Simulation summary

- (2×2) phase of oxygen on Ru(0001) (0.25 monolayer, threefold hcp sites) after chlorine adsorption to a coverage of 11.9 atoms nm⁻², cell area 1.01 nm²: r2SCAN+rVV10 (remark: a rebuilt layer, which a real surface needn't reach; from a provisional projection) mean ICOHP for Cl-Ru pairs where the added Cl binds to 1 Ru -3.66 eV, mean Cl-Ru bond order (ICOBI) for added Cl bonded to 1 Ru 0.64